With LDA, we obtain for an atomically thin sheet of Sb₂Se₃ (antimony triselenide) (space group Pnma, No. 62) (2 layers) a calculated Eg^dir of 0.820 eV. In experiments on bulk Sb2Se3 (orthorhombic, Pnma), the smallest direct gap is 1.17 eV (298 K).

With r²SCAN, we obtain for the (001) surface of SnBi (space group Cmce) (9.7 Å film) (remark: doubtful: it includes the strain energy of another functional's geometry) a surface formation energy of 0.37 J/m².

Calculations on a neutral O vacancy (next to 2 Ti) in Pb3ZrTi2O9 (space group Cmm2) (30-atom cell) with PBE yield an avg. 1NN radial relaxation around the defect (+ outward, − inward) of 0.133 Å and a greatest distance moved by any host atom of 0.259 Å.

Calculations on BiSbSe2Te (space group R-3m) with SevenNet-l3i5+D3(BJ) (machine-learned potential) yield a mean atomic volume of 28.9 Å^3/atom.

Calculations on GeZn₃ (100) (space group I4/mmm, No. 139) (8.1 Å film) with PBE yield an average distance from each atom to its closest neighbor of 2.573 Å, a separation of the film's two opposite outermost atomic planes of 8.742 Å and a shortest nearest-neighbor distance of 2.511 Å.

With LDA, we obtain for AlAsGaSb (space group R3m, No. 160) a mean atomic volume of 25.1 Å^3/atom.

Calculations on As₂GaIn₂Sb (112̄0) (space group P3m1, No. 156) (4.3 Å film) with PBEsol yield a valence band maximum below the vacuum level of 5.06 eV.

With r²SCAN, we obtain for a substitutional phosphorus impurity at the carbon site (PC) in CSi₃ (space group R3̄m, No. 166) (1 in 8) a ΔE_sub of -0.51 eV.

With r²SCAN, we obtain for a substitutional nitrogen impurity at the oxygen site (NO) (5-fold site) in O₅Ti₄ (space group I4/m, No. 87) (1 in 20) a DOS within ~0.4 eV of EF of 0.398 states/eV per atom.

Calculations on neutral carbon in an interstitial position (Cᵢ) in A15 triniobium tin (space group Pm3̄n, No. 223) (32-atom cell, Sn-rich) with r²SCAN (remark: doubtful: it includes the strain energy of another functional's geometry) yield an E_form of 1.16 eV.

Calculations on a substitutional scandium impurity at the titanium site (ScTi) (site 3 of 3) in PtSi₄Ti₃ (space group Pm, No. 6) (1 in 12) with PBEsol yield an a-axis lattice constant of 4.946 Å, a lattice constant b of 3.720 Å, a c lattice constant of 6.361 Å, a mean distance between the dopant and its 7 nearest neighbours of 2.652 Å and a ΔV_atom/V_atom of 1.027 %.

Calculations on Nb6HgSn (space group Pm-3) with PBE (remark: doubtful) yield a DOS within ~0.4 eV of EF of 1.299 states/eV per atom.

With HSE06, we obtain for Mg₅O₆Zn (010) (space group Cmmm, No. 65) (19.0 Å film) a conduction band minimum below the vacuum level of 1.54 eV.

Calculations on a neutral fluorine-site vacancy (VF) in ReO3-type aluminium fluoride (32-atom cell, Al-rich) with LDA yield an E_form of 2.32 eV.

With PBE, we obtain for a neutral molybdenum-site vacancy (VMo) in MoN₃TaW (space group P3m1, No. 156) (24-atom cell, from the pure elements) (remark: doubtful: it includes the strain energy of another functional's geometry) an E_form of -1.29 eV.

With PBE, we obtain for a (001)-cut slab of RbBH₄ (rubidium borohydride) (about 10 Å thick (on the ordered crystal's own axes)) an a-axis lattice constant of 4.974 Å and a distance between the outermost atomic planes of 8.467 Å.